| compound | symmetry | case | functional | surface formation energy [J/m2] |
|---|---|---|---|---|
| (211)-oriented cubic Rh2Pd6ZnIn7 surface | Fd-3m | - | r²SCAN+rVV10 | 1.43 |
| (310)-oriented tetragonal Y4GaZrS4 surface | I4/m | - | DFT-PBEsol | 0.75 |
| (111)-oriented tetragonal Sc3Cu5 surface | P4/mmm | - | DFT-r2SCAN | 1.51 |
| (210)-oriented cubic Li2MgNi3O8 surface | P4332 | nonmagnetic calculation | DFT-r2SCAN | 1.83 |